First-principles data

| Compound | Space group | Functional | V/N [Å^3/atom] |
|---|---|---|---|
| TaMgN<sub>2</sub> | No. 141 | r2SCAN+SOC | 10.2 |
| ordered Ir<sub>2</sub>Te<sub>1.25</sub>S<sub>1.75</sub> | No. 1 | DFT-PBEsol | 18.5 |